Calculated properties

initially bare Al(111), then modified (added Br: 4.8 per nm²), recoil ejection of AlBr from the surface, kick along the outward normal to the group AlBr as a whole with ligands that it shared with its neighbours, which has 7 Al-Al and 1 Br-Al bonds to the surface and whose Al lies 3.38 Å below the highest atom, 0.83 nm² cell at 0 K / r2SCAN molecular dynamics (remark: not checked against measurements) / estimated outward kinetic energy of the ejected AlBr after a recoil of 3.276 eV 0.07 eV / estimated outward kinetic energy of the ejected AlBr after a recoil of 3.357 eV 0.17 eV / estimated outward kinetic energy of the ejected AlBr after a recoil of 3.607 eV 0.43 eV / estimated outward kinetic energy of the ejected AlBr after a recoil of 4.275 eV 0.95 eV